First-principles data

SnCSi2O8 [C2], at 6 GPa | PBE | longest Si–X distance (X = first-shell neighbor) 1.660 Å | ΔV/V -11.87 %
hexagonal Mo1 N2 Zr1 [P$\bar{6}$m2], under biaxial strain of -0.5% in the (0001) plane | PBEsol | volume per atom 10.7 Å³ per atom
tetragonal Bi2 Cd1 [I4$_{1}$22] | PET-MAD-S 1.6 (machine-learned potential) (remark: without LO-TO splitting) | top zone-centre optical mode 119 cm⁻¹
rhombohedral ordered Ba$_{0.5}$Sr$_{0.5}$HfO$_{3}$ [R3m] | PBEsol (remark: doubtful) | harmonic average of the effective mass of holes over crystal directions 1.205 m_e
tetragonal Pb1 S1 Sn1 Te1 [P4/mmm] | PET-OMat-S (machine-learned potential) | G$_{H}$ 21.14 GPa | Hill-averaged Young's modulus 54.69 GPa | second-order elastic constant C$_{11}$ 71.66 GPa | second-order elastic constant C$_{12}$ 48.12 GPa | second-order elastic constant C$_{13}$ 12.73 GPa | second-order elastic constant C$_{33}$ 107.3 GPa
monoclinic Fe2 Ni1 Pt3 [P2/m], [001]–[010] shear strain: +1.5% | PBE | electronic DOS in a window of about ±0.2 eV centered on the Fermi energy 0.959 states/eV per atom | spin polarization around the Fermi energy -55.25 % | max. atomic spin moment m$_{s}$ 2.998 μB | E$_{strain}$ 0.697 meV atom⁻¹ | τ$_{shear}$ 1.068 GPa
Bi1 Sb1 Se3, 2D form, +1% equibiaxial in-plane strain | r2SCAN (remark: doubtful) | conduction band minimum below the vacuum level 5.09 eV
tetragonal Ag1 Ga1 Mn1 Ni1 [P4mm] | PBE | formation energy per atom -0.01 eV/atom
monoclinic Hf1 Nb1 O8 Si2 [P2], under uniaxial strain of -2.4% in the [100] direction | PBE | E$_{strain}$ 3.087 meV atom⁻¹ | uniaxial stress (tension positive) -3.486 GPa
trigonal C2 Si1 V1 [P3m1] | r2SCAN+rVV10 | theoretical E$_{g}$ 0.00 eV
orthorhombic Al7 As6 P1 [Imm2], under biaxial strain of +0.5% in the (001) plane | PET-OMat-S (machine-learned potential) | E$_{strain}$ 0.399 meV atom⁻¹ | average in-plane normal stress (+ tensile, − compressive) 0.544 GPa
orthorhombic Au1 Cl3 Cs1 Cu1 [Ama2], under uniaxial strain of -1.6% in the [100] direction | PET-MAD-S 1.6 (machine-learned potential) | E$_{strain}$ 0.674 meV atom⁻¹ | uniaxial stress (tension positive) -0.479 GPa